Simulation summary

* reaction Si3H8* → SiH3SiH2* + SiH3* on Ni-terminated δ-Ni2Si(100) (axes b < a < c) precovered with 5.7 Cl per nm², slab area 1.05 × 10⁻¹⁴ cm² per cell: r²SCAN+rVV10//rev-vdW-DF2 (remark: not checked against measurements; an adsorbed state may be short-lived; it may split as it lands; the layer rearranges into a higher form than its reference, and a lower one may exist; an adsorbate has partly split) reaction energy (each species adsorbed separately) -1.94 eV
* GaHF₂ + SiH₄ → GaH₂F + SiH₃F (gas-phase ligand exchange): CCSD(T)//ωB97X-D3(BJ) (remark: not checked against measurements; its basis overbinds saddles with such heavy atoms, so the barrier is probably too low) activation enthalpy at 298 K (from separated reactants, singlet path) 22.8 kJ/mol